{"formula": "ordered In0.8Ga0.2Sb0.2As0.8", "sg": "#44", "xc": "PET-OMat-S (machine-learned potential)", "ΔE_f [eV per atom]": -0.22}